Computed values

## In6TeS2Se3, atomically thin sheet, ε_biax = -1.2% in plane
DFT (PBE) results
mean distance to the closest neighbouring atom: 2.636 Å
thickness between the outermost atoms: 5.692 Å
smallest first-neighbour distance of sulfur: 2.555 Å
maximum first-shell S–neighbour separation r_max: 2.555 Å

## TaNb2C3 (R32, #155), under uniaxial strain of +1.5% in the [0001] direction
PET-MAD-S 1.6 (machine-learned potential) results
cell volume per atom: 11.8 Å^3/atom

## Ta8C5 (R-3m, #166), +3% strain along [0001], no Poisson relaxation
DFT (PBE) results
DOS within ~0.4 eV of EF: 0.440 states/eV per atom
strain energy Es: 14.64 meV atom⁻¹
σ_uniaxial (tensile > 0): 11.67 GPa

## Cs2Tl2BrCl5 (I4mm)
DFT (PBE) results
remark: doubtful: it includes the strain energy of another functional's geometry
formation enthalpy: -1.34 eV/atom